Simulation summary

## Si2Cl6 adsorbate on dimerized Si0.5Ge0.5(100), 2×1 reconstruction, every dimer atom carrying exactly one Cl, intact molecule, surface coverage 0.82 nm^-2
HSE06-D3//r2SCAN+rVV10 results
remark: not checked against measurements; one random arrangement of the alloy
adsorption energy, negative when adsorption is favourable: -0.52 eV

## corundum (aluminium oxide), Bi incorporated on the Al sublattice, net charge 0 e
r2SCAN results
q_Bader(O) averaged over 3 atoms 2.1 Å from the defect center: -1.57 e
q_Bader(O) averaged over 3 atoms 2.3 Å from the defect center: -1.60 e
q_Bader(Al) averaged over 4 atoms 3.0 Å from the defect center: 2.51 e
q_Bader(O) averaged over 5 atoms 3.1 Å from the defect center: -1.67 e
q_Bader(O) averaged over 3 atoms 4.2 Å from the defect center: -1.66 e

## TiN(111) ending in a complete oxygen layer at the would-be nitrogen sites, with every third O atom bonded to H, reaction O-H* + RuCp2 → O-Ru(C5H5)* + CpH (RuCp2 = bis(cyclopentadienyl)ruthenium), cell footprint 0.93 nm², gas pressure set to 10 Pa
transition-state theory on rev-vdW-DF2//r2SCAN+rVV10 results
remark: this method missed its lab check on sticking probabilities; the path was followed in a higher electronic state
log10 of the site-normalised net rate (s⁻¹) at 150 °C, parallel reactions not considered: -18.3
log10 of the site-normalised net rate (s⁻¹) at 250 °C, parallel reactions not considered: -14.8
log10 of the site-normalised net rate (s⁻¹) at 350 °C, parallel reactions not considered: -12.3
log10 of the site-normalised net rate (s⁻¹) at 450 °C, parallel reactions not considered: -10.5

## tantalum heminitride (P-31m), dissolved Ru, rich conditions defined by equilibrium with the elemental solids or by vacancy formation energies falling to zero, other intermetallic or compound phases disregarded
RPBE on r2SCAN geometries results
remark: not checked against measurements; a lower, disordered structure isn't counted; this route is in doubt
Q_int (equilibrium, Ta-rich, from the most stable site): 5.10 eV
Q_int (equilibrium, N-rich, from the most stable site): 6.27 eV

## substrate-free HfO2 film with a thickness of 4 cation layers, cut parallel to the (011) plane of the polar Pca21 crystal, polar axis along c, 1×2 cell, 1 O²⁻ moved from the negative to the positive face per 74 Å² cell, face polarity as cut
r2SCAN+rVV10 results
remark: not checked against measurements; the film left that phase as it relaxed, and what it became depends on the search
d_1,2 (cation layers numbered from the P+ surface): 1.013 Å
d_2,3 (cation layers numbered from the P+ surface): 2.473 Å
d_3,4 (cation layers numbered from the P+ surface): 1.324 Å

## polar orthorhombic Hf0.5Zr0.5O2(111) thin film (space group Pca2_1) with vanadium-terminated VN(111) top and bottom electrodes shorted together, film thickness 6 cation planes, ordered cation arrangement, misfit strain taken up by rock-salt VN, sharp interfaces, no domain walls, P measured from cubic fluorite
r2SCAN+rVV10 results
remark: not checked against measurements; the electrode is strained by up to 6.9%; an electrode reconstructed
P⊥ (E = 0, mid-film structure, vs. cubic fluorite): 32.1 μC/cm²
displacement field D in the middle of the film: 31.8 μC/cm²
εzz at the film center (relative to bulk at the same in-plane lattice): -0.1 %

## indium-doped wurtzite GaN (33.3% of cation sites), (0001) film, εxx = εyy = +2%, single SQS cell (Ga32In16N48)
r2SCAN results
remark: not checked against measurements
a: 3.370 Å
cell parameter c: 5.297 Å

## Ca and Ta co-doped wurtzite AlN (16.7% and 8.33% of cation sites, respectively), stress-free, Al36Ca8Ta4N48 SQS supercell, one configuration
PBEsol results
remark: not checked against measurements
a: 3.250 Å
cell parameter c: 5.111 Å